Calculated properties

interstitial O at the (011) twin boundary in MnP-type NiSi, 1.51 solute atoms per nm² / DFT (PBEsol) (remark: not checked against measurements) / most-stable-site segregation energy, bulk NiSi same-site reference, negative when bound -0.46 eV